Within DFT (PBE), ZnInAlO4 (zinc indium aluminum oxide) (No. 160) is found to have an average volume per atom of 11.6 Å³ per atom.
Bi2Te (P-3m1) was studied in r2SCAN+rVV10 (remark: doubtful), where its average DOS within approximately ±0.4 eV of the Fermi level equals 0.501 states/eV per atom.
S-site P in ordered InTe0.25Se0.5S0.25 (No. 156) (1/4 substitution) was studied in DFT (r2SCAN) (remark: doubtful: the moment doesn't fit the electron count, so bands are partly filled on this k-mesh), where its calculated widest DOS gap near the Fermi level EF equals 0.381 eV and its calculated electronic gap between occupied and empty levels equals 0.000 eV.
The (0 1 0) face of ordered Sr0.5Ca0.5H2 (No. 26) (d_slab = 20.8 Å) was studied in SCAN (remark: doubtful: it includes the strain energy of another functional's geometry), where its surface energy equals 0.72 J/m².
VSSe (P63mc) was studied in DFT (LDA) (remark: doubtful: it includes the strain energy of another functional's geometry), where its heat of formation equals -0.89 eV per atom.
Sc-site Pb in ScB3O6 (No. 5) (1/4 substitution) was studied in SevenNet-0 (machine-learned potential), where its substitutional energy equals 6.59 eV.
Within RPBE, ordered Rb0.5K0.5CdCl3 (No. 123) (remark: doubtful: it includes the strain energy of another functional's geometry) is found to have an energy of mixing ΔE_mix (reference states: RbCdCl3 and KCdCl3, both in space group Pm-3m) of 0.030 meV atom⁻¹.
epsilon-Cu3Sn (Pmmn) was studied in DFT (PBEsol), where its average DOS within approximately ±0.4 eV of the Fermi level equals 0.258 states/eV per atom.